Q: What does DFT-r2SCAN give for Mo4Cr3WMn4Si4 in P-43m?
A: The ΔEf is 0.0 eV atom⁻¹.